DFT results

formula & symmetry & case & method & remark & result \\
\hline
Au$_{4}$Pt$_{5}$ & I4/mmm & (110) surface plane, 12.0 Å thick layer & HSE06 & - & computed energy gap 0.00 eV \\
GaInSSe & C2/m & P$_{\mathrm{S}}$, sublattice concentration 1/6 & LDA & doubtful & total spin magnetic moment of the cell 0.333 Bohr magnetons; maximum site-projected spin moment 0.175 Bohr magnetons \\
Sn$_{3}$ZnMgO$_{8}$ & Cm & neutral Sn$_{\mathrm{i}}$, 26-atom simulation cell, with respect to the elemental phases & OFR2 & doubtful: it includes the strain energy of another functional's geometry & formation energy 3.50 eV \\
InScLa & P4/nmm & (001) surface plane, 7.8 Å thick layer & r2SCAN+SOC & - & work function 2.50 eV \\
Ag4TeO4S & P213 & - & HSE06 & doubtful: it includes the strain energy of another functional's geometry & E$_{form}$ -0.73 eV atom⁻¹ \\
ScCaRaSbO$_{6}$ & F$\bar{4}$3m & - & r2SCAN & doubtful & hole effective mass (harmonic mean over directions) 1.269 m_e \\
Bi$_{4}$In$_{2}$Ba$_{3}$ & C2/m & (010) surface plane, 7.4 Å thick layer & PET-OMAD-S (machine-learned potential) & - & γ$_{surf}$ 0.49 J/m^2 \\
ZrCu$_{4}$S$_{4}$ & I$\bar{4}$2m & - & r2SCAN & - & E$_{form}$ -0.72 eV atom⁻¹ \\
WInO$_{4}$F & C2/m & - & optB88-vdW & - & computed largest eigenvalue gap in the neighborhood of the Fermi level 4.410 eV; computed occupied-unoccupied gap 4.410 eV \\
α-Sn & - & Br$_{\mathrm{Sn}}$, sublattice concentration 1/32 & TM & doubtful: it includes the strain energy of another functional's geometry & substitutional energy 0.38 eV \\
In$_{2}$Zn$_{2}$Au$_{4}$Ca$_{3}$ & P$\bar{3}$m1 & neutral In$_{\mathrm{Au}}$ (8-fold site), simulation box of 33 atoms & AM05 & - & DOS within ~0.4 eV of E$_{F}$ 0.473 states/eV per atom \\
Co3Cu & P4/mmm & - & PBEsol & - & E$_{form}$ 0.10 eV atom⁻¹ \\
LuSi$_{2}$TaO$_{8}$ & I$\bar{4}$m2 & neutral V$_{\mathrm{Si}}$ (site 2 of 2), simulation box of 36 atoms & r2SCAN & - & computed largest eigenvalue gap in the neighborhood of the Fermi level 2.528 eV; computed occupied-unoccupied gap 2.528 eV \\
MoTi$_{3}$Si$_{4}$ & Cmc2$_{1}$ & neutral Ti$_{\mathrm{Mo}}$, simulation box of 32 atoms & HSE06 & - & DOS within ~0.4 eV of E$_{F}$ 0.415 states/eV per atom \\
ordered In$_2$Te$_{0.25}$Se$_{0.25}$S$_{0.5}$ & Cm & - & PBEsol & - & DOS within ~0.4 eV of E$_{F}$ 0.314 states/eV per atom; formation energy referenced to the C2/m phases of In$_{4}$TeS and In$_{4}$SeS 4.176 meV per atom \\
HfZrPd2Ge4 & P4mm & - & HSE06 & - & mean atomic volume 17.1 Å³/atom \\